Formula, Space group, System, Method, E_surf with the bulk solid and H2 molecules as reference states [J/m^2]
α-tin (0 0 1), Fd-3m, "10.0 Å film, hydrogen-capped", PET-MAD-S 1.6 (machine-learned potential), 0.797